DFT results

Pd4CuIn (C2/m) by DFT-r2SCAN → imaginary part of the interband dielectric function at 0.5 eV 40, imaginary part of the interband dielectric function at 0.75 eV 28, imaginary part of the interband dielectric function at 1 eV 26, imaginary part of the interband dielectric function at 1.25 eV 22, imaginary part of the interband dielectric function at 1.5 eV 19, imaginary part of the interband dielectric function at 2 eV 15
Sc4CSe3 (No. 139) by DFT-r2SCAN → imaginary part of the interband dielectric function at 3 eV 6.1, imaginary part of the interband dielectric function at 5 eV 9.0
Rh2Be7 (No. 63) by DFT-r2SCAN → imaginary part of the interband dielectric function at 0.5 eV 53, imaginary part of the interband dielectric function at 0.75 eV 36, imaginary part of the interband dielectric function at 1 eV 38, imaginary part of the interband dielectric function at 1.25 eV 34, imaginary part of the interband dielectric function at 1.5 eV 24, imaginary part of the interband dielectric function at 2 eV 21
YZnSn2 (No. 129) by DFT-r2SCAN → imaginary part of the interband dielectric function at 0.5 eV 77, imaginary part of the interband dielectric function at 0.75 eV 31, imaginary part of the interband dielectric function at 1 eV 21, imaginary part of the interband dielectric function at 1.25 eV 16, imaginary part of the interband dielectric function at 1.5 eV 19, imaginary part of the interband dielectric function at 2 eV 24
MgTi4Ni5 (No. 123) by DFT-r2SCAN → imaginary part of the interband dielectric function at 3 eV 20, imaginary part of the interband dielectric function at 5 eV 8.1
VNi2Cu (P4/mmm) by DFT-r2SCAN → imaginary part of the interband dielectric function at 3 eV 20, imaginary part of the interband dielectric function at 5 eV 6.9
Ba9Sn3N2 (No. 164) by DFT-r2SCAN → imaginary part of the interband dielectric function at 0.5 eV 11, imaginary part of the interband dielectric function at 0.75 eV 11, imaginary part of the interband dielectric function at 1 eV 10, imaginary part of the interband dielectric function at 1.25 eV 9.8, imaginary part of the interband dielectric function at 1.5 eV 11, imaginary part of the interband dielectric function at 2 eV 17
ordered LaGe0.5Si0.5 (No. 36) by DFT-r2SCAN → imaginary part of the interband dielectric function at 3 eV 15, imaginary part of the interband dielectric function at 5 eV 8.8
Ca3Zn2Sn7 (P2/m) by DFT-r2SCAN → imaginary part of the interband dielectric function at 0.5 eV 109, imaginary part of the interband dielectric function at 0.75 eV 56, imaginary part of the interband dielectric function at 1 eV 49, imaginary part of the interband dielectric function at 1.25 eV 36, imaginary part of the interband dielectric function at 1.5 eV 27, imaginary part of the interband dielectric function at 2 eV 19
Y4Mg3Zn (P4/mmm) by DFT-r2SCAN → imaginary part of the interband dielectric function at 3 eV 11, imaginary part of the interband dielectric function at 5 eV 4.9
ordered SrMg0.5Zn1.5 (No. 69) by DFT-r2SCAN → imaginary part of the interband dielectric function at 3 eV 4.4, imaginary part of the interband dielectric function at 5 eV 2.8
Pd3PtAu12 (No. 123) by DFT-r2SCAN → imaginary part of the interband dielectric function at 0.5 eV 5.9, imaginary part of the interband dielectric function at 0.75 eV 5.0, imaginary part of the interband dielectric function at 1 eV 14, imaginary part of the interband dielectric function at 1.25 eV 19, imaginary part of the interband dielectric function at 1.5 eV 18, imaginary part of the interband dielectric function at 2 eV 13
Sc3InO (No. 63) by DFT-r2SCAN → imaginary part of the interband dielectric function at 3 eV 9.1, imaginary part of the interband dielectric function at 5 eV 6.9
Rh3PtGa2 (No. 26) by DFT-r2SCAN → imaginary part of the interband dielectric function at 0.5 eV 87, imaginary part of the interband dielectric function at 0.75 eV 63, imaginary part of the interband dielectric function at 1 eV 55, imaginary part of the interband dielectric function at 1.25 eV 44, imaginary part of the interband dielectric function at 1.5 eV 38, imaginary part of the interband dielectric function at 2 eV 27
Sr2Zn3Ga4Al (P-4m2) by DFT-r2SCAN → imaginary part of the interband dielectric function at 3 eV 18, imaginary part of the interband dielectric function at 5 eV 5.0
MgPt2Ag (No. 123) by DFT-r2SCAN → imaginary part of the interband dielectric function at 0.5 eV 32, imaginary part of the interband dielectric function at 0.75 eV 33, imaginary part of the interband dielectric function at 1 eV 27, imaginary part of the interband dielectric function at 1.25 eV 23, imaginary part of the interband dielectric function at 1.5 eV 16, imaginary part of the interband dielectric function at 2 eV 15